Formula & Functional & Remark & Result \\
\hline
LaVO₄ (001) contacted by Sr (0001) & r2SCAN+rVV10 with HSE06 band edges & this method failed a lab check: a barrier's change between two metals on one substrate & Schottky barrier Φn 0.601 eV; Schottky barrier Φp 4.52 eV \\
Rb₂S (111) contacted by HgIn (011̄2), lattice match 2 & r2SCAN+rVV10 with HSE06 band edges & this method failed a lab check: a barrier's change between two metals on one substrate & Schottky barrier Φn 1.07 eV; Schottky barrier Φp 1.89 eV \\
AlInP₂ (100) [zincblende (110)] contacted by WP₂ (111) & r2SCAN+rVV10 with HSE06 band edges & this method failed a lab check: a barrier's change between two metals on one substrate & Schottky barrier Φn 1.18 eV; Schottky barrier Φp 1.01 eV \\
Ba₂ZnO₃ (001) contacted by Ag (100) & r2SCAN+rVV10 with HSE06 band edges & this method failed a lab check: a barrier's change between two metals on one substrate & Schottky barrier Φn 1.78 eV; Schottky barrier Φp 2.69 eV \\
Yb in contact with Ga₂AsP (001) & r2SCAN with HSE06 band edges & this method failed a lab check: a barrier's change between two contacts on one III–V crystal; this method failed a lab check: a barrier's change between two nitrides or other such compounds on Si or Ge & Schottky barrier Φn 0.532 eV; Schottky barrier Φp 1.28 eV \\
I4/mcm Co2B(101) on P4/nmm LaCuOSe(102) & r2SCAN+rVV10 with HSE06 band edges & this method failed a lab check: a barrier's change between two metals on one substrate & Schottky barrier Φn 1.67 eV; Schottky barrier Φp 0.958 eV \\
AgSbF₆ (100) contacted by ThGe (100) & r2SCAN+rVV10 with HSE06 band edges & this method failed a lab check: a barrier's change between two metals on one substrate & Schottky barrier Φn 0.151 eV; Schottky barrier Φp 3.19 eV \\
CaCN₂ (011̄2) contacted by Zr (101̄0) & r2SCAN+rVV10 with HSE06 band edges & this method failed a lab check: a barrier's change between two metals on one substrate & Schottky barrier Φn 1.56 eV; Schottky barrier Φp 3.29 eV \\
AgAlTe₂ (110) contacted by ZrH₂ (101), lattice match 2 & r2SCAN+rVV10 with HSE06 band edges & this method failed a lab check: a barrier's change between two metals on one substrate & Schottky barrier Φn 0.660 eV; Schottky barrier Φp 1.30 eV \\
AgGaS₂ (101) contacted by Hf₃Al₃C₅ (0001) & r2SCAN+rVV10 with HSE06 band edges & this method failed a lab check: a barrier's change between two metals on one substrate & Schottky barrier Φn 0.735 eV; Schottky barrier Φp 1.54 eV \\
NiAl (110)–Sr-ended orthorhombic perovskite-structured SrHfO₃ (101) interface & r2SCAN+rVV10 with HSE06 band edges & - & Schottky barrier Φn 1.70 eV \\
I4/m Nb5Te4(100) on P21/m PbTi3O7(001), fit 2 & r2SCAN+rVV10 with HSE06 band edges & this method failed a lab check: a barrier's change between two metals on one substrate & Schottky barrier Φn 0.576 eV; Schottky barrier Φp 2.71 eV \\